| compound | space group | functional | formation energy [eV/atom] |
|---|---|---|---|
| orthorhombic Mg2Hg2STe3 | Pmm2, #25 | MACE-MPA-0 (machine-learned potential) | -0.6 |